## Pa4OsTe3 in Im-3m
r2SCAN results
total magnetic moment per atom: 1.1 μB/atom

## Fe3F8 in C2/m
HSE06 results
bandgap calculated with the HSE06 hybrid functional: 0.91 eV